First-principles data

[r2SCAN] MgH4C4O6 (I222): electron polaron mass = 12 mₑ, effective mass of the hole polaron = 14 mₑ
[r2SCAN] F5 O2 Y3 (Pnma): electron polaron mass = 1.7 mₑ
[r2SCAN] Bi1 Br1 O2 Sr1 (Cmcm): electron polaron mass = 1.5 mₑ
[r2SCAN] F2 Li1 O8 Si2 Y3 (C2/c): electron polaron mass = 2.4 mₑ